crystal	space group	theory	result
monoclinic AuPt₂Sr₈	#12	r2SCAN	EFG tensor eigenvalue Vzz for Pt -7.21 ×10²¹ V/m²; EFG asymmetry parameter η at the Pt site 0.02; EFG tensor eigenvalue Vzz for Au -8.62 ×10²¹ V/m²; EFG asymmetry parameter η at the Au site 0.55; magnitude of the Au quadrupole coupling constant 114 MHz; highest-frequency Au NQR line 59.8 MHz
HgCd2PuO6	P1	r²SCAN+U	EFG tensor eigenvalue Vzz for Hg -51.6 ×10²¹ V/m²; EFG asymmetry parameter η at the Hg site 0.13; magnitude of the Hg quadrupole coupling constant 483 MHz; highest-frequency Hg NQR line 242 MHz
tetragonal CoPd₉Pt₂	#123	r2SCAN	EFG tensor eigenvalue Vzz for Co -2.35 ×10²¹ V/m²; EFG asymmetry parameter η at the Co site 0.00; magnitude of the Co quadrupole coupling constant 23.9 MHz; highest-frequency Co NQR line 5.11 MHz; EFG tensor eigenvalue Vzz for Pt -1.44 ×10²¹ V/m²; EFG asymmetry parameter η at the Pt site 0.00
Ba2AgAuAs2	P-6m2	r²SCAN+rVV10	EFG tensor eigenvalue Vzz for Au 46.9 ×10²¹ V/m²; EFG asymmetry parameter η at the Au site 0.00; magnitude of the Au quadrupole coupling constant 621 MHz; highest-frequency Au NQR line 310 MHz